Computed values

compound, space group, system, theory, remark, result
the gas-phase dissociative ionization e⁻ + GeHF3 → GeHF2⁺ + F + 2 e⁻, -, -, CCSD(T)//ωB97X-D3(BJ), not checked against measurements, thermodynamic threshold energy at 0 K 14.51 eV
β-ZrF4(100) decorated with a single ZrF4 unit, -, "ligand transfer F* + SiHCl(CH3)2 → Cl* + SiHF(CH3)2, which hands Cl to the added Zr atom (originally bonded to 6 F), 1.54 nm² cell", rev-vdW-DF2//r2SCAN+rVV10, not checked against measurements, "binding energy of the reactant on the surface before reaction (negative if bound) -0.56 eV; energy change of reaction, separated reactants to products after desorption -0.06 eV; energy of the adsorbed product state with respect to the separated reactants -0.74 eV; desorption energy of the gaseous reaction product 0.68 eV"
"isolated Li atom on defective free-standing ML InSe (one V_Se, upper face)", -, -, rev-vdW-DF2 on r2SCAN+rVV10 geometries, the same calculation in r2SCAN+rVV10 missed its lab check, depth of the deepest binding site below the free-atom energy (positive if bound) 2.33 eV; penetration transition-state energy vs. free atom -1.15 eV; energy at the most stable site relative to an adatom on the pristine sheet -0.54 eV; ETS for penetration vs. adatom on the pristine sheet 0.64 eV
cubic Mo, "Im-3m, No. 229", "exchange of a solute Mn atom with a neighboring Mo vacancy, 2.73 Å jump with fractional vector 0.5, 0.5, 0.5", RPBE + a wind-force scattering model, the same calculation in r2SCAN missed its lab check; the functionals differ widely; its sign is often wrong in transition metals, "electron-wind parameter K = ρZ_wind for I ∥ jump vector, counted negative when the wind drives the atom along the electron flow -48 μΩ cm"